Calculated properties

At the r2SCAN+rVV10 level, PuRb2Se4U (P2/m) shows a minimum uranium–selenium bond distance d_min of 2.94 angstrom, a minimum plutonium–selenium bond distance d_min of 2.96 angstrom and a minimum rubidium–selenium bond distance d_min of 3.43 angstrom. At the r2SCAN+U level, As3Co8O16 (C2/m) shows an elastic modulus c44 of 53.1 GPa, an elastic modulus c55 of 68.8 GPa, an elastic modulus c66 of 60.4 GPa, an elastic modulus c15 of 22.3 GPa, an elastic modulus c25 of -6.9 GPa and an elastic modulus c35 of 0.4 GPa. At the DFT (r2SCAN) level, PtRu2Y5 (I4/mcm) shows an orbital-resolved DOS at EF for Y 4d (eV⁻¹ per Y atom) of 0.75, an orbital-resolved DOS at EF for Ru 4d (eV⁻¹ per Ru atom) of 0.48 and an orbital-resolved DOS at EF for Pt 5d (eV⁻¹ per Pt atom) of 0.11. At the r2SCAN shifted to the HSE06 gap level, Si(PO4)(OH) (C2/c) shows a zero-frequency electronic refractive index of 1.65, an ε∞ of 2.71, an index of refraction at 589 nm of 1.66, a zero-frequency electronic birefringence Δn(0) of 0.036, an optical birefringence at 589 nm of 0.036 and an Abbe's number of 100. At the DFT (r2SCAN) level, GaInMg4Pt2 (P-6m2) shows a DOS at EF with SOC of 0.30 per eV per atom. At the DFT (r2SCAN) level, Sr4Rh2HfO9 (P321) shows an electron density-of-states effective mass of 15 m0, a NC (300 K) of 1.4e+21 per cm³, a gap to the next-higher conduction band of 0.00 eV, an effective mass of a hole (m*h) of 9.9 m0, a valence-band density-of-states effective mass of 10 m0 and an effective density of states in the valence band at 300 K of 8.5e+20 per cm³. According to DFT (r2SCAN), Sc2Si (Pnma) (remark: metallic, and in good metals electrons carry most of the heat) has a K/G of 1.69, a longitudinal acoustic velocity of 6.88 km/s, a shear wave velocity of 3.96 km/s, a mean sound speed of 4.39 km/s, a Debye temperature θD of 478 K and a minimum lattice contribution to the thermal conductivity of 1.1 W/m-K. At the DFT (r2SCAN) level, K2O12SnTe3 (R-3m) shows an electron density-of-states effective mass of 0.32 m0, a NC (300 K) of 4.5e+18 per cm³, a gap to the next-higher conduction band of 4.08 eV, an effective mass of a hole (m*h) of 3.6 m0, a valence-band density-of-states effective mass of 9.9 m0 and an effective density of states in the valence band at 300 K of 7.9e+20 per cm³.